tetragonal Sr4Bi2O in #139 was studied in r2SCAN+rVV10, where its E_form equals -1.74 eV per atom.
monoclinic Cd2P3Cl in #15 was studied in r2SCAN+rVV10, where its E_form equals -0.50 eV per atom.